With HSE06-D3(BJ)//r2SCAN+rVV10 with a ωB97M-V cluster correction, we obtain for the etch step (*O)SiF3 + HF(g) + HF(g) → *OH + HF(g) + SiF4(g) (HF breaking the last Si-O back bond, with a second HF as the proton's relay; once the site has reacted with 2 HF) on a-SiO2 with F at an areal density of 4.1 × 10¹⁴ cm⁻² (at the Si that starts bonded to F at 1.56, F at 1.57, F at 1.57 and O at 1.60 Å, whose 1.60 Å bond breaks, 1.45 nm² cell) (remark: r2SCAN+rVV10 missed its lab check on barriers; one patch of a glass that a learned potential made; one site of one small amorphous model; the surface is metastable, as it has a lower form) an E(TS) − E(adsorbed reactants) of 1.38 eV, an E(TS) − E(separated reactants) of 0.45 eV and a backward barrier from the surface-bound products of 0.96 eV.